Computed values

According to MS0, intermetallic Mn2Pt5Co [P3m1] ((0001) plane strained biaxially by +3%, remaining dimensions unchanged) has a magnetic moment per atom of 1.35 μ_B/atom.
According to HSE12, intermetallic AuNi2InSn4 [P-3m1] ((11-20)-plane biaxial strain: -0.5%) has an atomic volume of 20.3 Å³ per atom.
At the DFT-PBEsol level, CaMg5Se6 (calcium magnesium selenide) [C2/m] shows a lowest q = 0 optical phonon frequency ν_opt (minus sign if imaginary) of 93.33 cm-1.
According to GW (G0W0@PBEsol), Hf4SnS7Se3 [P3m1] has a calculated direct gap E_g,dir of 2.030 eV.
Experiment gives Kr (solid, Fm-3m) at ambient pressure an electron mass of 0.5 m_e (from Wannier series of methyl iodide impurity, impurity absorption spectra). According to r2SCAN+D3(BJ), Kr [Fm-3m] (under an applied pressure of 4 GPa) has an electron band mass of 0.37 m₀.
At the DFT (LDA) level, RuCoIr6 [P4/mmm] shows a density of states N(E) averaged over approximately E_F ± 0.2 eV of 1.144 states/eV per atom.
At the SevenNet-l3i5 (machine-learned potential) level, TiSiO4 [F-43m] shows an isotropic aggregate V_P of 8.629 km/s, an aggregate shear-wave velocity V_S of 3.625 km/s and a Θ_D (elastic) of 442.5 K.
At the r2SCAN+D3(BJ)-ATM+SOC level, Ba3GaAlSn2 [Imm2] shows an atomic volume of 35.0 Å³ per atom.